At the DFT-LDA level, the (11-20) facet of Y4Ag2InGa [R-3m] (10.2 Å thick) shows a vacuum work function of 3.8 eV.